Computed values

With MN15, we obtain for triclinic CuHgF5 (P-1) (remark: doubtful) a calculated widest gap near the Fermi level of 3.618 eV.
With rev-vdW-DF2, we obtain for a nanosheet of trigonal CdAt2 (P-3m1) (1 layer) a cleavage energy of 0.22 J/m2.